Simulation summary

Within HSE, interstitial C next to interstitial F in 4H-SiC (space group P63mc) (4H polytype, charge -2, spin 1/2, about Cs symmetry, nucleus: Si with 5 C at 1.90 to 1.93 Å, 1.93 Å from the atom with the most spin) (remark: the isotropic part lacks core polarization) is found to have a ²⁹Si A-tensor principal component of least magnitude of 46.7 MHz, a ²⁹Si hyperfine parameter A2 (principal values ordered by magnitude) of 55.1 MHz and a largest-magnitude principal value of the ²⁹Si hyperfine tensor of 58.7 MHz.
Substitutional Cl (Cl_Si) in Si (charge +2, spin 1/2, about C2v symmetry, nucleus: Si with 4 Si at 2.35 to 2.37 Å, 3.54 Å from the atom with the most spin, mean of 4 alike) was studied in HSE (remark: the isotropic part lacks core polarization), where its ²⁹Si A-tensor principal component of least magnitude equals -12.8 MHz, its ²⁹Si hyperfine parameter A2 (principal values ordered by magnitude) equals -13.9 MHz and its largest-magnitude principal value of the ²⁹Si hyperfine tensor equals -15.5 MHz.